Simulation summary

At the r²SCAN level, gold-197 Mössbauer spectra of Ag₅Au₂Zn₄ (space group C2/m) shows a quadrupole splitting (Au) of -0.67 mm/s, a field gradient Vzz (Au) of -6.22 ×10²¹ V/m² and a field gradient's asymmetry (Au) of 0.30.
According to r²SCAN, iridium-193 Mössbauer spectra of YRhIr (space group Imma) has a quadrupole splitting (Ir) of -2.91 mm/s, a field gradient Vzz (Ir) of -18.8 ×10²¹ V/m² and a field gradient's asymmetry (Ir) of 0.17.
According to r2SCAN + SOC, V₄CNS₂ (space group P3̄m1) has a magnetic anisotropy constant of 0.045 MJ/m³ and a magnetic anisotropy energy of 0.013 meV per magnetic atom.
According to r2SCAN+rVV10 with HSE06 band edges, P42/m PdS(001) on Fm-3m PbSe(100) (remark: this method missed its lab check) has a conduction offset (film less substrate) of -0.14 eV.
According to r2SCAN+rVV10, antarcticite (CaCl₂·6H₂O) has a rms displacement along one axis at 298 K (Ca) of 0.114 Å, a rms displacement along one axis at 298 K (O) of 0.142 Å, a rms displacement along one axis at 298 K (H) of 0.200 Å and a rms displacement along one axis at 298 K (Cl) of 0.143 Å.
According to HSE06, FrMn₂F₆ (space group Imma) has a sizes of the largest moments within atomic spheres (Mn) of 4.13 μB and a sizes of the largest moments within atomic spheres (F) of 0.10 μB.
According to r²SCAN, Ti₄Co₂Ni₃ (space group C2/m) has a Curie temperature of 241 K, a mean field temperature of 291 K, a Curie Weiss temperature of 291 K and a magnon bandwidth of 207 meV.
At the r²SCAN level, gold-197 Mössbauer spectra of NaAu(IO₃)₄ (space group P1) shows a quadrupole splitting (Au) of 1.52 mm/s, a field gradient Vzz (Au) of 14.1 ×10²¹ V/m² and a field gradient's asymmetry (Au) of 0.29.